{"formula": "NTa", "sg": "P-6m2, no. 187", "case": "Re impurity, element-rich limits at μi = μi(pure element) or where a vacancy formation energy reaches zero, other compounds neglected", "xc": "optB86b-vdW on r2SCAN geometries", "remark": "not checked against measurements", "Q_int (equilibrium, Ta-rich, from the most stable site) [eV]": 11.53, "Q_int (equilibrium, N-rich, from the most stable site) [eV]": 14.19}